Simulation summary

The (101) facet of ZrGeSb (space group P4/nmm, No. 129) was studied in r2SCAN (remark: on (101), O next to Zr, H to Ge and Zr), where its E_a(H₂O* dissociation, r2SCAN) equals 0.41 eV, its r2SCAN transition-state energy for H₂O dissociation equals -0.765 eV and its r²SCAN co-adsorption energy of adjacent H₂O fragments equals -1.81 eV.
Within r2SCAN, the (111) facet of Ir₁₃Fe₃ (space group Amm2, No. 38) (remark: on the FeIr3 side of (111), O next to Fe, H to Ir) is found to have an E_a(H₂O* dissociation, r2SCAN) of 0.73 eV, a r2SCAN H₂O(g) dissociative chemisorption barrier of 0.11 eV and a r2SCAN transition-state energy for H₂O dissociation of 0.112 eV.
Within r2SCAN, the (0001) facet of tetratin triphosphide (space group R3̄m, No. 166) (remark: on (0001), O next to Sn, H to P) is found to have an E_a(H₂O* dissociation, r2SCAN) of 1.13 eV, a r2SCAN H₂O(g) dissociative chemisorption barrier of 1.02 eV, a r²SCAN co-adsorption energy of adjacent H₂O fragments of 0.67 eV and a r2SCAN transition-state energy for H₂O dissociation of 1.017 eV.
The (112) facet of SnAlPt₆ (space group P4/mmm, No. 123) was studied in r2SCAN (remark: on (112), nearest to Al and Pt), where its E_a(H₂O* dissociation, r2SCAN) equals 0.50 eV, its r²SCAN co-adsorption energy of adjacent H₂O fragments equals -0.60 eV and its r2SCAN transition-state energy for H₂O dissociation equals -0.131 eV.
The (112̄1) facet of Sn₂Ti₆As (space group P6̄2m, No. 189) was studied in r2SCAN (remark: on the TiSn side of (11−21), next to Ti), where its E_a(H₂O* dissociation, r2SCAN) equals 0.14 eV and its r²SCAN co-adsorption energy of adjacent H₂O fragments equals -3.82 eV.
Within r2SCAN, the (112) facet of Ta₅GeSi₂ (space group I4/mcm, No. 140) (remark: on the Ta2Si side of (112), next to Ta) is found to have an E_a(H₂O* dissociation, r2SCAN) of 0.30 eV, a r2SCAN transition-state energy for H₂O dissociation of -0.842 eV and a r²SCAN co-adsorption energy of adjacent H₂O fragments of -2.85 eV.
Within r2SCAN, the (0001) facet of TiNi₂Si (space group P6₃/mmc, No. 194) (remark: on the Ti side of (0001), O next to Ti, H to Ni and Ti) is found to have an E_a(H₂O* dissociation, r2SCAN) of 0.08 eV and a r2SCAN transition-state energy for H₂O dissociation of -0.944 eV.
Within r2SCAN, the (011̄2) facet of Mn₁₂Ge₅ (space group R32, No. 155) (remark: on the first side of (01−12), next to Mn) is found to have an E_a(H₂O* dissociation, r2SCAN) of 0.45 eV, a r²SCAN co-adsorption energy of adjacent H₂O fragments of -2.16 eV and a r2SCAN transition-state energy for H₂O dissociation of -0.248 eV.